amorphous Ga-Zn oxide (Ga:Zn = 1:1), Zn atom (neighbours O at 1.86, 1.92, 2.05 and 2.28 Å; nearest metal Ga at 2.73 Å; 1.53 Å from the defect) at an O vacancy (charge +2; the missing O was bonded to 2 Ga and 1 Zn; nearest metals Zn at 1.5 Å, Ga at 2.1 Å, Ga at 2.9 Å, Zn at 3.1 Å and Ga at 3.3 Å)
functional: r²SCAN
remark: not checked against measurements; a learned potential made the glass; includes a lasting rearrangement of the glass; without the cell's charged background, about 0.2 eV higher per unit of positive charge; with the core hole its sign may differ
initial-state Zn 1s binding energy relative to the average for zinc in the defect-free film: 0.64 eV
initial-state Zn 1s core-level binding energy shift relative to the same atom in the defect-free structure: 0.79 eV

SiCl<sub>4</sub> adsorbed on Co/Si-terminated CoSi(100) precovered with 1.9 (EtCp) per nm², 1.56 nm² cell
functional: RPBE//rev-vdW-DF2
remark: the same calculation in rev-vdW-DF2 missed its lab check on clean surfaces; the clean surface's cell may differ in width
adsorption energy penalty vs. the clean surface (positive = weaker binding): 0.29 eV

amorphous indium zinc oxide with an atomic In:Zn ratio of 1:3, O atom (neighbours Zn at 1.81 Å (which has 3 O), Zn at 1.88 Å (4 O), Zn at 2.06 Å (4 O), Zn at 2.07 Å (4 O); 2.76 Å from the defect) at an O vacancy (charge +2; the missing O was bonded to 1 In and 3 Zn; nearest metals Zn at 2.4 Å, In at 2.4 Å, Zn at 2.5 Å, Zn at 2.7 Å and Zn at 2.9 Å), 1 eV broadening, energy scale calibrated to ZnO's measured peak
functional: r2SCAN with half a core hole
remark: not checked against measurements; a learned potential made the glass
O K-edge σ<sub>abs</sub> at peak 1 of 2: 1.25 Mb
O K-edge absorption cross section at the 2nd of 2 peaks: 1.05 Mb

β-Si<sub>3</sub>N<sub>4</sub>(0001) with 6.0 NH<sub>2</sub> and 6.0 NH per nm² and a NH<sub>2</sub>-for-Cl exchange density of 6.0 nm⁻², one impact of a neutral 50 eV Ar atom, incident along the normal, aimed at a point 0.1 Å from the highest Si atom, on a line that passes 1.00 Å from Cl 1.7 Å above the top and 0.10 Å from Si 0.1 Å below the top, slab at 0 K, depths below the host's highest atom, negative above it
functional: r2SCAN molecular dynamics
remark: one trajectory, not a mean
ΔE<sub>pot</sub> at 0.8 fs: -0.01 eV
ΔE<sub>pot</sub> at 5 fs: 0.09 eV
ΔE<sub>pot</sub> at 9.2 fs: 1.06 eV
ΔE<sub>pot</sub> at 13.4 fs: 6.11 eV
ΔE<sub>pot</sub> at 18.8 fs: 16.18 eV
ΔE<sub>pot</sub> at 25.3 fs: 7.61 eV

BN (space group #216), B-site Zn, net spin 2 μB at charge +1 and 1 μB at charge 0
functional: DD-r2SCAN
trap level E<sub>t</sub> − E<sub>v</sub> (1+/0): 0.45 eV
trap depth E<sub>c</sub> − E<sub>t</sub> (1+/0): 6.23 eV

atomic I adsorbed on Si-terminated IrSi(011) (axes b < a < c) precovered with 2.5 CH2CHCH2 per nm², 1.57 nm² cell
functional: rev-vdW-DF2
shortest interfacial I–Ir bond, adsorbate I to surface Ir: 2.76 Å
shortest interfacial I–Si bond, adsorbate I to surface Si: 3.12 Å

bare α-Al2O3(1-102), ordered monolayer of the alcohol C10H5F17O (R-OH → RO* + H*, R = 1H,1H,2H,2H-perfluorodecyl, H* on a surface anion), 2.05 molecules per nm², 1 per cell
functional: optB88-vdW on rev-vdW-DF2 geometries
remark: this kind of calculation missed its lab check; such changes were mostly too negative
work function change upon coating (vacuum level shift, no band bending): -0.88 eV

beta-Ga<sub>2</sub>O<sub>3</sub> (space group #12), Li–C complex (Li<sub>i</sub>–C<sub>O</sub>), charge 0, spin 1/2, on the O site with 4 Ga at a mean 2.01 Å, about C1 symmetry, nucleus: Ga with 3 O at 1.82 to 1.94 Å, 1 C at 1.92 Å and 1 Li at 2.33 Å, 1.92 Å from the atom with the most spin
functional: DD-PBE0 on HSE06 geometries
remark: this charge is never the stable one; the isotropic part lacks core polarization
A<sub>iso</sub>(⁶⁹Ga): -141 MHz
⁶⁹Ga anisotropic hyperfine parameter b (A∥ = a + 2b): 4.22 MHz

gaseous TeMe(NHMe), name: methyl(methylamido)tellurium
functional: G0W0@ωB97X-D3(BJ)//ωB97X-D3(BJ)
remark: not checked against measurements
binding energy of the occupied level numbered 8 from the HOMO, degenerate sets counted once: 16.0 eV
binding energy of the occupied level numbered 9 from the HOMO, degenerate sets counted once: 18.6 eV
binding energy of the occupied level numbered 10 from the HOMO, degenerate sets counted once: 21.8 eV
binding energy of the occupied level numbered 11 from the HOMO, degenerate sets counted once: 22.9 eV
binding energy of the occupied level numbered 12 from the HOMO, degenerate sets counted once: 27.2 eV

ZrSi<sub>2</sub> (space group #63), vacancy-assisted Ru migration, on Zr's site, paired with a vacancy of Zr, axes c < a < b
functional: PBEsol on r2SCAN geometries
remark: not checked against measurements
solute–vacancy binding energy (positive = attractive): 0.10 eV

HfZrO<sub>4</sub> (space group #7), W–N complex (W<sub>Hf</sub>–N<sub>O</sub>), polar orthorhombic phase, Hf and Zr in alternate (001) planes, charge 0, spin 1/2, on the O site with 2 Hf and 1 Zr at a mean 2.11 Å, about C1 symmetry, nucleus: Hf with 7 O at 2.02 to 2.31 Å, 3.77 Å from the atom with the most spin
functional: DD-PBE0 on HSE06 geometries
net spin within the atom's Voronoi cell: 0.004 electrons

amorphous gallium zinc oxide with an atomic Ga:Zn ratio of 1:5, O atom (bonded to 1 Ga and 3 Zn; 3.30 Å from the defect) at interstitial H (charge -1; as H on metal; nearest metals Zn at 1.6 Å, Ga at 2.6 Å, Zn at 2.7 Å, Zn at 3.0 Å and Ga at 3.0 Å)
functional: r²SCAN
remark: such values missed their lab check; a learned potential made the glass; usually not the lowest form at this charge; includes a lasting rearrangement of the glass
¹⁷O NMR quadrupolar coupling parameter C_Q: 5.35 MHz
quadrupolar asymmetry: 0.37

amorphous In-Ga-Zn-O (In:Ga:Zn = 5:1:3), In atom (bonded to 5 O; 3.03 Å from the defect) at an O vacancy holding two H (charge 0; as two H on metals; the missing O was bonded to 2 In and 2 Zn; nearest metals In at 2.1 Å, Zn at 2.3 Å, In at 2.4 Å, Zn at 2.6 Å and Zn at 3.7 Å)
functional: LAK on r2SCAN geometries
remark: such values missed their lab check, which had only other elements; a learned potential made the glass
¹¹⁵In NQCC (C_Q): 248 MHz

GaN, Ge–As complex (Ge<sub>Ga</sub>–As<sub>N</sub>), charge +1
functional: r²SCAN
⟨q<sub>Bader</sub>⟩ over 3 N atoms at 2.4 Å from the defect centre: -1.60 e
⟨q<sub>Bader</sub>⟩ over 3 Ga atoms at 2.8 Å from the defect centre: 1.44 e
QTAIM charge of a single Ga atom 3.0 Å away from the defect centre: 1.63 e
⟨q<sub>Bader</sub>⟩ over 4 Ga atoms at 3.3 Å from the defect centre: 1.62 e
⟨q<sub>Bader</sub>⟩ over 2 Ga atoms at 3.8 Å from the defect centre: 1.62 e
⟨q<sub>Bader</sub>⟩ over 2 Ga atoms at 4.0 Å from the defect centre: 1.62 e

InAl<sub>3</sub>As<sub>4</sub> (space group #215), Al-site Nb, an ordered alloy
functional: G0W0@r2SCAN + r2SCAN relaxation energies
remark: less sure for a partly filled d or f shell; a charge may not be stable; not converged with the cell's size; not checked against measurements
trap level E<sub>t</sub> − E<sub>v</sub> (2+/1+): 0.38 eV

the reaction SiH3Cl* → SiH2Cl* + H* on Si-terminated MnP-type RhSi(011) (axes b < a < c) precovered with 8.8 Cl per nm², 1.58 nm² cell
functional: optB88-vdW//rev-vdW-DF2
remark: not checked against measurements; the layer rearranges into a higher form than its reference, and a lower one may exist; an adsorbed state may be short-lived
ΔE<sub>rxn</sub> (species adsorbed separately): -0.50 eV

substitutional lithium on an niobium site in a-NbN, mean over sites
functional: PBEsol on r2SCAN geometries
remark: not checked against measurements; a learned potential made the glass; only 2 sites gave a value; sites were chosen for an easy hop of the host's atom
solute–vacancy binding energy for an adjacent Nb vacancy (positive = attraction): -0.02 eV

m-ZrO<sub>2</sub>, O-site Se, on the O site with 3 Zr neighbours at a mean 2.09 Å, net spin 0 μB at charge 0 and 1 μB at charge -1
functional: r2SCAN + one-dimensional multiphonon theory with HSE06 coupling
remark: one charge would lose its carrier to a band; from an extrapolated curve; such values missed their lab check badly, and real capture can be far faster
direct multiphonon electron capture cross-section at room temperature, charge state 0: 1.7e-16 cm²

amorphous indium gallium oxide with an atomic In:Ga ratio of 3:1, In atom (with a share of the trapped electrons; neighbours O at 2.16, 2.18, 2.25, 2.44 and 2.52 Å; nearest metal In at 3.24 Å; 2.05 Å from the defect) at an O vacancy (charge 0; the missing O was bonded to 4 In; nearest metals In at 1.8 Å, In at 2.0 Å, In at 2.4 Å, In at 2.6 Å and In at 3.3 Å)
functional: r²SCAN
remark: such values missed their lab check, which had only other elements; a learned potential made the glass; it may ionize in a larger cell
¹¹⁵In NQCC (C_Q): 281 MHz
quadrupolar asymmetry: 0.16

unmodified silver (111), ordered monolayer of the alkyne C10H18 (R-C≡CH → RCC* + ½ H2, R = octyl), 5.56 molecules per nm², 2 per cell
functional: BEEF-vdW on rev-vdW-DF2 geometries
remark: not checked against measurements
ΔE<sub>rxn</sub> per molecule (vs uncoated surface + gas, negative if favourable): -0.24 eV
surface work function prior to functionalisation: 4.65 eV

intermediate in the gas-phase formation of RuF₄I and SiH₂FI from RuF₅ and SiH₂I₂ via ligand exchange, quartet, whose only reacting bonds are the old Ru-F and the new Si-F
functional: PW6B95-D3(BJ)//ωB97X-D3(BJ)
remark: not checked against measurements
H<sub>rel</sub> (298 K, separated reactants as zero): -97.4 kJ/mol

Zr at the Al Σ11 (113) symmetric tilt GB with [1-10] tilt axis (fcc), one solute atom per 0.93 nm²
functional: GGA-PBEsol
remark: the same calculation in r2SCAN missed its lab check; may depend on the cell's size
impurity segregation energy from substitutional solution in bulk aluminum, energetically most favourable site (negative if bound): -0.22 eV

Si-O bond-breaking step in wet etching of SiO<sub>2</sub> (modeled by the Si(OSiH<sub>3</sub>)(OH)<sub>2</sub>-OH cluster) by liquid water, 3 further explicit waters, in pure water, associative path
functional: LC-ωPBE-D3(BJ)/SMD//B3LYP-D4
remark: this method missed its lab check; in ωB97M-V/SMD it lies below a neighboring minimum, so is no barrier from that side
Gibbs energy ΔG at 25 °C of transition state 2 (2 hydrogen transfers) referenced to infinitely separated reactants: 79.4 kJ/mol
G<sub>rel</sub> of the 3rd TS (2 H transfers, T = 25 °C, separated reactants as reference): 81.1 kJ/mol

metathesis reaction In(CH<sub>3</sub>)<sub>3</sub> + SiF<sub>4</sub> → In(CH<sub>3</sub>)<sub>2</sub>F + SiF<sub>3</sub>CH<sub>3</sub> in the gas phase
functional: ωB97M-V//ωB97X-D3(BJ)
remark: not checked against measurements
activation enthalpy at 298 K relative to the separated reactants on the singlet surface: 55.1 kJ/mol

Mg in fcc Ir (at the Σ3 (112)[1-10] STGB), substituting for Ir, 1.38 solute atoms per nm²
functional: LAK + Landauer transport
remark: the same calculation in r2SCAN missed its lab check on pure metals' clean boundaries; may not be converged
Δγ<sub>GB</sub> (specific resistance change from the clean GB): 0.117 fΩ m²
area-specific resistance: 0.720 fΩ m²
mean electron reflectance: 58.6 %
Landauer–Büttiker conductance per unit area: 0.8130 ×10¹⁵ S/m²

GaAl<sub>7</sub>N<sub>8</sub> (space group #8), Ga-site Pd, an ordered alloy
functional: r²SCAN
shortest Pd–N bond length, q = -1: 2.15 Å
Pd displacement from the ideal lattice site, charge state -1: 0.08 Å
shortest Pd–N bond length, q = -2: 2.15 Å
Pd displacement from the ideal lattice site, charge state -2: 0.32 Å
shortest Pd–N bond length, q = -3: 2.17 Å
Pd displacement from the ideal lattice site, charge state -3: 0.40 Å

fluorinated monoclinic HfO<sub>2</sub>(-111) with 18.3 × 10¹⁴ F atoms/cm², one impact of a neutral 25 eV Ar atom, incident at 30° from the normal, on a line that passes 1.02 Å from F 1.2 Å above the top and 1.97 Å from F 1.0 Å above the top, slab at 0 K, at the moment of the greatest force on the projectile
functional: r2SCAN molecular dynamics
remark: the total energy wasn't well conserved; one trajectory, not a mean
kinetic energy of the projectile: 15.48 eV

polar o-ZrO<sub>2</sub> co-doped on the cation sublattice with Sr (6.25%) and Nb (12.5%), stress-free, one quasi-random Zr26Nb4Sr2O64 cell
functional: r2SCAN+rVV10
remark: not checked against measurements
a-axis length: 5.284 Å
b-axis lattice parameter: 5.071 Å
cell length c: 5.122 Å

Si, Ni–As complex (Ni<sub>i</sub>–As<sub>Si</sub>), net spin 0 μB at charge +1 and 1 μB at charge 0
functional: HSE
remark: the pair isn't bound at some charges; depends on the cell's size; such barriers missed their lab check, and real ones can be far lower
nonradiative electron capture barrier in the Marcus approximation, charge state +1 before capture: 0.01 eV

cubic ZnS, S-site P, charge -1, Td symmetry, local vibrational mode: the highest of 2, 3-fold degenerate
functional: RPBE at r2SCAN's lattice
ω<sub>harm</sub> (64-site cell, 1 k-point): 395 cm^-1

diffusion of the interstitial N along the coincidence interface of tetragonal WSi2(110) with Ta-terminated WC-type TaN(0001), matched at 4:9 surface cells, rotated by 0.2°, TaN strained by 3.1% and 2.3%
functional: RPBE
remark: the same calculation in r2SCAN missed its lab check; an idealized interface
point-defect segregation energy from bulk WSi<sub>2</sub> (negative if exothermic): -3.96 eV

beta-SiC, H–C complex (H<sub>i</sub>–C<sub>Si</sub>), 3C polytype, charge 0, spin 1/2, about C3v symmetry, nucleus: Si with 4 C at 1.87 to 1.95 Å, 3.06 Å from the atom with the most spin, mean of 6 alike
functional: PBEsol on HSE06 geometries
net spin within the atom's Voronoi cell: 0.016 electrons